First-principles data

crystal; functional; result
CN|Ge1Si1Ge3Si1|F at −3% strain with 18×10¹² electrons per cm²; Quantum ESPRESSO (PBE, charged gate); "Stark contribution to the band-gap shift -84 meV; gate electrode voltage -2.03 V; capacitive equivalent oxide thickness (CET) 1.76 nm"
H|Si2|H at −1% strain with 20×10¹² holes per cm²; r2SCAN meta-GGA; "Stark contribution to the band-gap shift -6 meV; gate electrode voltage -1.92 V; capacitive equivalent oxide thickness (CET) 1.70 nm"
CN|Si3|H with 10×10¹² electrons per cm²; VASP (PBE, rigid bands); "Stark contribution to the band-gap shift 2 meV; gate electrode voltage -2.48 V; capacitive equivalent oxide thickness (CET) 1.80 nm"
H|Ge1Si1|H at −2.5% strain with 16.5×10¹² holes per cm²; VASP (PBE, rigid bands); Stark contribution to the band-gap shift 62 meV
H|Si2Ge1|H at +2% strain with 12×10¹² electrons per cm²; Quantum ESPRESSO (PBE, charged gate); "Stark contribution to the band-gap shift -93 meV; capacitive equivalent oxide thickness (CET) 1.70 nm"
CH3|Si2|H at −0.7% strain with 8.5×10¹² electrons per cm²; our DFT code (LDA, charged gate); "Stark contribution to the band-gap shift -2 meV; gate electrode voltage 2.29 V; capacitive equivalent oxide thickness (CET) 1.64 nm"
CN|Ge4Si1|F at −3% strain with 18×10¹² electrons per cm²; Quantum ESPRESSO (PBE, charged gate); "Stark contribution to the band-gap shift 58 meV; gate electrode voltage -1.98 V; capacitive equivalent oxide thickness (CET) 1.77 nm"
CN/Ge1Si1/CN under 2% tensile strain with electron doping of 2×10¹³ cm⁻²; our DFT code (LDA, rigid bands); "Stark contribution to the band-gap shift 16 meV; gate electrode voltage -2.17 V; capacitive equivalent oxide thickness (CET) 1.93 nm"